Calculated properties

HSE06 on r²SCAN geometries run on a-InGaZnO4 obtained at a quenching rate of 3 K ps⁻¹, O atom (bonded to 2 In, 1 Ga and 1 Zn; 2.87 Å from the defect) (the lower in coupling of 2 such) at an O vacancy holding one H (charge +1; as H on metal; the missing O was bonded to 2 In and 1 Ga; nearest metals Ga at 1.9 Å, In at 2.0 Å, In at 2.4 Å, Ga at 3.3 Å and Zn at 3.4 Å) (remark: such values missed their lab check; a learned potential made the glass; the sign means little, as η is near 1) finished: quadrupole coupling C_Q of ¹⁷O = -2.69 MHz